Compound & Symmetry & System & Method & Remark & Result \\
\hline
Hf$_3$PtS$_2$Se$_6$ & P2/m & - & HSE06+D3 & - & calculated min. direct gap 0.926 eV \\
YMnFeGe$_2$ & I$\bar{4}$m2 & ε$_{biax}$ = -0.75% in the (001) plane & r²SCAN & doubtful & cell volume per atom 17.1 Å³ per atom \\
Au1 S2 Sr1 & R3̄m & - & GGA-PBEsol & doubtful: the cell's symmetry or starting geometry may have kept it from a lower structure & cell volume per atom 32.4 Å³ per atom \\
BaLuMn$_2$O$_6$ & P4/mmm & - & OFR2 & - & mean density of states in a window of roughly ±0.2 eV centred on E$_F$ 0.114 states/eV per atom; spin polarization P close to the Fermi level 96.50 %; max. atomic spin moment m$_s$ 3.190 Bohr magnetons \\
ordered Mg$_{0.5}$Zn$_{0.5}$S & Pmc2$_1$ & uniaxial ε_[010] = -3.6%, ε$_⊥$ = 0 & r²SCAN & - & electron effective mass m* 0.25 mₑ \\
Zr$_6$AlGa$_2$N$_3$ & C2/m & - & GAM & - & calculated band-gap energy 0.00 eV \\
BaAl$_2$Zr$_2$O$_8$ & P$\bar{3}$ & - & LAK & - & heat of formation -3.44 eV per atom \\
Pb$_2$CdSn$_3$S$_6$ & C2/m & -1% strain applied along the [100] axis & HSE & - & calculated min. direct gap 0.764 eV \\